Simulation summary

When the (001) face of high-temperature clinoenstatite (magnesium metasilicate) (9.8 Å thick layer) is calculated with MACE-MPA-0 (machine-learned potential), the surface formation energy is 1.07 J/m^2.
When the (001) surface of MnCoSi [Pnma] (10.2 Å film) is calculated with MACE-MPA-0 (machine-learned potential), the surface formation energy is 2.23 J/m^2.
We ran DFT (PBE) on the (10$\bar{1}$0) face of LiPt$_2$Sn [#194] (3.9 Å thick layer) and found that its surface formation energy is 1.20 J/m^2.
We ran MS2 on the (110) face of FeMn [#221] (5.9 Å thick layer) (remark: doubtful: it includes the strain energy of another functional's geometry) and found that its surface formation energy is 1.73 J/m^2.
When the (0001) face of hexagonal gadolinium sesquioxide [#164] (5.8 Å thick layer) is calculated with DFT (PBEsol), the surface formation energy is 0.87 J/m^2.
We ran DFT (PBE) on the (110) face of Mn$_2$NiZn [#123] (4.1 Å thick layer) (remark: doubtful: it includes the strain energy of another functional's geometry) and found that its surface formation energy is 1.92 J/m^2.
When the (010) face of monoclinic yttrium orthoniobate (10.9 Å thick layer) is calculated with DFT (PBE) (remark: doubtful: it includes the strain energy of another functional's geometry), the surface formation energy is 1.07 J/m^2.
When the (11$\bar{2}$0) face of wurtzite mercury(II) selenide (10.9 Å thick layer) is calculated with Stillinger-Weber (force field), the surface formation energy is 0.53 J/m^2.
We ran DFT (PBE) on the (100) face of WMoSi$_4$ [#65] (9.0 Å thick layer) (remark: doubtful: it includes the strain energy of another functional's geometry) and found that its surface formation energy is 2.22 J/m^2.
We ran PBE+D3(BJ) on the (11-20) surface of BaPbH6 [R-3m] (7.2 Å film) (remark: doubtful: it includes the strain energy of another functional's geometry) and found that its surface formation energy is 0.33 J/m^2.
When the (110) face of CuAu-type NiPt (15.4 Å thick layer) is calculated with MEAM (force field), the surface formation energy is 2.18 J/m^2.
When the (11$\bar{2}$0) face of LiInO$_2$ (lithium indate) [#166] (9.5 Å thick layer) is calculated with DFT (LDA) (remark: doubtful: it includes the strain energy of another functional's geometry), the surface formation energy is 1.58 J/m^2.
We ran DFT (r2SCAN) on the (100) surface of Pb4SnSe5 [I4/mmm] (6.6 Å film) (remark: doubtful: it includes the strain energy of another functional's geometry) and found that its surface formation energy is 0.56 J/m^2.
When the (0001) face of WCoAl [#151] (8.5 Å thick layer) is calculated with EAM (force field), the surface formation energy is 1.60 J/m^2.
We ran DFT (PBEsol) on the (001) face of LuNbO$_4$ (lutetium orthoniobate) [#13] (10.4 Å thick layer) and found that its surface formation energy is 1.04 J/m^2.
When the (101) surface of CaCo2As2 [I4/mmm] (3.7 Å film) is calculated with DFT (PBE), the surface formation energy is 0.94 J/m^2.
When the (110) face of half-Heusler TaFeSb [#216] (18.9 Å thick layer) is calculated with SCAN (remark: doubtful: it includes the strain energy of another functional's geometry), the surface formation energy is 2.36 J/m^2.
We ran DFT (LDA) on the (0001) face of K$_3$P (tripotassium phosphide) [#194] (14.6 Å thick layer) and found that its surface formation energy is 0.26 J/m^2.
When the (100) face of Fe$_2$ZrSi$_2$ [#139] (7.6 Å thick layer) is calculated with DFT (PBE) (remark: doubtful: it includes the strain energy of another functional's geometry), the surface formation energy is 2.62 J/m^2.
We ran DFT (PBE) on the (010) surface of In2GaP2As [Imm2] (18.3 Å film) (remark: doubtful: it includes the strain energy of another functional's geometry) and found that its surface formation energy is 0.62 J/m^2.
We ran DFT (PBEsol) on the (11$\bar{2}$0) face of LaY [#187] (7.2 Å thick layer) and found that its surface formation energy is 0.95 J/m^2.
We ran DFT (PBE) on the (11$\bar{2}$0) face of CoAg [#166] (5.3 Å thick layer) (remark: doubtful: it includes the strain energy of another functional's geometry) and found that its surface formation energy is 1.37 J/m^2.
When the (110) face of TaTiC$_2$ [#123] (6.6 Å thick layer) is calculated with DFT (r2SCAN) (remark: doubtful: it includes the strain energy of another functional's geometry), the surface formation energy is 1.69 J/m^2.
When the (11$\bar{2}$0) face of Ca$_2$SbCl [#156] (6.9 Å thick layer) is calculated with DFT (PBEsol), the surface formation energy is 0.54 J/m^2.
Experimentally, SiC (phase not stated) has a mean surface energy of 2.8 J/m² (ceramic). When the (10$\bar{1}$0) face of SiC (carborundum) [#194] (7.4 Å thick layer) is calculated with PBE+D3 (remark: doubtful: it includes the strain energy of another functional's geometry), the surface formation energy is 3.40 J/m^2.
When the (100) face of GeSiN$_2$O [#4] (4.8 Å thick layer) is calculated with PET-OMat-S (machine-learned potential), the surface formation energy is 1.61 J/m^2.
We ran DFT (r2SCAN) on the (100) face of Ta$_5$VC$_6$ [#12] (13.2 Å thick layer) (remark: doubtful: it includes the strain energy of another functional's geometry) and found that its surface formation energy is 1.29 J/m^2.
When the (10$\bar{1}$0) face of NiAs-type nickel bismuthide (3.6 Å thick layer) is calculated with DFT (LDA) (remark: doubtful: it includes the strain energy of another functional's geometry), the surface formation energy is 1.01 J/m^2.
Measurements on ZrO2 (monoclinic, P21/c) find a mean surface energy of 3.4 J/m² (surface enthalpy, anhydrous surface, averaged over facets, calorimetry on nanoparticles). We ran DFT (PBEsol) on the (001) face of rutile-type zirconium(IV) oxide [#136] (8.1 Å thick layer) and found that its surface formation energy is 1.95 J/m^2.
We ran DFT (PBE) on the (11$\bar{2}$0) face of MgZnO$_2$ [#160] (8.1 Å thick layer) (remark: doubtful: it includes the strain energy of another functional's geometry) and found that its surface formation energy is 1.19 J/m^2.
When the (001) face of wolframite-type scandium orthotantalate [#13] (10.3 Å thick layer) is calculated with DFT (LDA) (remark: doubtful: it includes the strain energy of another functional's geometry), the surface formation energy is 1.63 J/m^2.
When the (11-20) surface of In3PAs2 [P3m1] (8.5 Å film) is calculated with DFT (r2SCAN) (remark: doubtful: it includes the strain energy of another functional's geometry), the surface formation energy is 0.59 J/m^2.